DFT results

Crystal & Case & Theory & Remark & Result \\
\hline
clean W(110) & reaction CoCp2 → C10H9Co* + H* (by C-H scission; CoCp2 = bis(cyclopentadienyl)cobalt), in-plane cell area 1.13 nm², pressure of the gas 10 Pa & transition-state theory on rev-vdW-DF2//r²SCAN+rVV10 & this method missed its lab check on sticking probabilities; the adsorbed molecule has a nearly broken bond & log10 of the net turnover frequency in s⁻¹ at 150 °C, neglecting competing reactions 4.3; log10 of the net turnover frequency in s⁻¹ at 250 °C, neglecting competing reactions 4.2; log10 of the net turnover frequency in s⁻¹ at 350 °C, neglecting competing reactions 4.2; log10 of the net turnover frequency in s⁻¹ at 450 °C, neglecting competing reactions 4.2 \\
clean (100)-oriented TiN surface & reaction ZrCp(NMe2)3 → Zr(C5H5)(NMe2)2* + NMe2* (ZrCp(NMe2)3 = (cyclopentadienyl)tris(dimethylamido)zirconium), A = 1.16 nm² per cell & rev-vdW-DF2//r²SCAN+rVV10 & r2SCAN+rVV10 missed its lab check on barriers; a higher saddle may lie on the way; a structure isn't fully relaxed; crowded by its periodic images & activation barrier from the adsorbed state 0.81 eV; ΔE$_{TS}$ (vs. separated reactants) -1.13 eV \\
bare Cu(111) & reaction RuO4 → RuO4* (between the inhibitors) at a full inhibitor layer of thiophene (bound by thiophene → C4H3S* + ½ H2; 4.7 per nm²), 1.48 nm² cell & r²SCAN+rVV10 & not checked against measurements; the inhibitors move aside, over an unknown barrier & reaction energy before product desorption, relative to the separated reactants -2.49 eV \\
clean Ru(0001) & bis(cyclopentadienyl)dimethylhafnium adsorbed on a full inhibitor layer of trimethoxy(propyl)silane (bound by Si(nPr)(OMe)3 → SiC6H15O3* + ½ H2; 1.9 per nm²), in-plane cell area 1.57 nm², pressure of the gas 10 Pa & transition-state theory on r²SCAN+rVV10 & not checked against measurements; with estimated vibrations & log10 of the equilibrium fractional coverage of the molecular (non-dissociated) precursor state at 250 °C, ignoring its reactions -8.2 \\
amorphous HfO2 with 6.7 OH per nm² & HfCl4 adsorbed on a full inhibitor layer of pinacolborane (bound by HBpin + H* → BC6H12O2* + H2; 3.3 per nm²), 1.19 nm² cell & rev-vdW-DF2//r²SCAN+rVV10 & not checked against measurements; one patch of a glass that a learned potential made & E$_{ads}$ of the molecule (negative = bound) -0.39 eV \\
a-Al$_2$O$_3$ with a surface OH coverage of 7.2 per nm² & trimethylindium adsorbed on a full inhibitor layer of (dimethylamino)trimethylsilane (bound by SiMe3(NMe2) + H* → SiC3H9* + C2H7N; 2.7 per nm²), in-plane cell area 1.11 nm², pressure of the gas 10 Pa & transition-state theory on HSE06-D3(BJ)//r²SCAN+rVV10 & not checked against measurements; one patch of a glass that a learned potential made; the slab has a lower form; with estimated vibrations & log10 of the equilibrium fractional coverage of the molecular (non-dissociated) precursor state at 250 °C, ignoring its reactions -5.8 \\
dried a-SiO$_2$ substrate with strained Si exposed at the surface and free OH at 1.4 groups/nm² & tricarbonyl(trimethylenemethane)ruthenium adsorbed on a full inhibitor layer of (dimethylamino)trimethylsilane (bound by SiMe3(NMe2) → SiC3H9* + C2H6N*; 0.7 per nm²), A = 1.45 nm² per cell & r²SCAN+rVV10 & one patch of a glass that a learned potential made; the slab has a lower form & d$_{min}$(H_molecule–Si_surface) 2.91 Å; height of the precursor Ru atom above the topmost heavy atom of the undisturbed layer -1.0 Å; Bader net charge of the adsorbate -0.01 e \\
hydroxylated wurtzite ZnO(0001), with 5.6 bridging OH per nm² & reaction [C4H9S]* + HfCl4 → Cl* + [C4H9S]HfCl3* at a full inhibitor layer of butanethiol (bound by BuSH + OH* → C4H9S* + H2O; 5.5 per nm²), 1.44 nm² cell, gas at 10 Pa & transition-state theory on rev-vdW-DF2//r²SCAN+rVV10 & not checked against measurements; from a constrained structure, not a true saddle; the polar slab has an unscreened field; the top may be a constrained point on the way into the layer; the top of the way in, as none of the reaction's own was located; with estimated vibrations & Arrhenius parameter E$_a$ for the rate constant from the adsorbed state at 250 °C 2.49 eV; log10 of the first-order rate constant for reaction of the adsorbed species, in s⁻¹, at 250 °C -12.3; log10(r$_{fwd}$ / s⁻¹) per site at 250 °C, reverse reaction neglected -23.0 \\
β-Si3N4(0001) with 6.0 OH and 6.0 NH per nm², carrying the product of O-H* + Ru(cymene)(chd) → O-Ru(cymene)(chd·H)* & reaction Ru(cymene)(chd·H)* + H2 → RuH(cymene)(chd·H)* + H* (with that H on an atom that held the fragment), in-plane cell area 1.50 nm², pressure of the gas 10 Pa & transition-state theory on rev-vdW-DF2//r²SCAN+rVV10 & not checked against measurements; a lower path may exist; the slab has a lower form; with estimated vibrations & log10 of the first-order rate constant for reaction of the adsorbed species, in s⁻¹, at 250 °C 2.8 \\
bare Mo(110) & reaction WCl5 → WCl4* + Cl*, 1.12 nm² cell & r²SCAN+rVV10 & this method missed its lab check on barriers; a lower path may exist; a structure isn't fully relaxed & activation barrier from the adsorbed state 0.02 eV; ΔE$_{TS}$ (vs. separated reactants) -6.03 eV \\
amorphous MoO3 with 4.1 OH per nm² (a model of molybdenum's native oxide) & reaction Ru(EtCp)2 → C14H17Ru* + H* (by C-H scission; Ru(EtCp)2 = bis(ethylcyclopentadienyl)ruthenium) at a full inhibitor layer of ethanol (bound by EtOH + OH* → C2H5O* + H2O; 3.4 per nm²), 1.46 nm² cell, gas at 10 Pa & transition-state theory on r²SCAN+rVV10 & not checked against measurements; a structure isn't fully relaxed; from a constrained structure, not a true saddle; its electronic state is in doubt; may be too low, as electrons probably enter the slab's coarsely sampled conduction band; one patch of a glass that a learned potential made; the reference layer relaxed to a lower form; the true top may be higher; with estimated vibrations & log10 of the forward prefactor in s⁻¹ at 250 °C, with the adsorbed state as the initial state 13.6 \\
pristine cubic TaN(100), distorted & reaction Hf(NMe2)4 → C8H23HfN4* + H* (by C-H scission, on the surface's metal atoms; Hf(NMe2)4 = tetrakis(dimethylamido)hafnium) at a full inhibitor layer of (dimethylamino)trimethylsilane (bound by SiMe3(NMe2) → SiC5H14N* + ½ H2; 1.9 per nm²), less one molecule per cell,, in-plane cell area 1.54 nm², pressure of the gas 10 Pa & transition-state theory on rev-vdW-DF2//r²SCAN+rVV10 & not checked against measurements; assumes that the H is carried off; its electronic state is in doubt; no path to this product was searched; the ideal slab's distortion is peculiar to this cell; with estimated vibrations & log10 of the net turnover frequency in s⁻¹ at 150 °C, neglecting competing reactions -10.2; log10 of the net turnover frequency in s⁻¹ at 250 °C, neglecting competing reactions -9.9; log10 of the net turnover frequency in s⁻¹ at 350 °C, neglecting competing reactions -9.7 \\
clean Co(0001) & reaction Ru(PhEt)(Et-chd) → Ru(PhEt)* + Et-chd* (Ru(PhEt)(Et-chd) = (1-ethyl-1,4-cyclohexadiene)(ethylbenzene)ruthenium), in-plane cell area 1.47 nm², pressure of the gas 10 Pa & transition-state theory on optB88-vdW//r²SCAN+rVV10 & r2SCAN+rVV10 missed its lab check on sticking probabilities; crowded by its periodic images; from a constrained structure, not a true saddle; the adsorbed molecule has a nearly broken bond; with estimated vibrations & log10 of the net turnover frequency in s⁻¹ at 150 °C, neglecting competing reactions 2.7; log10 of the net turnover frequency in s⁻¹ at 250 °C, neglecting competing reactions 4.1; log10 of the net turnover frequency in s⁻¹ at 350 °C, neglecting competing reactions 4.1; log10 of the net turnover frequency in s⁻¹ at 450 °C, neglecting competing reactions 4.0 \\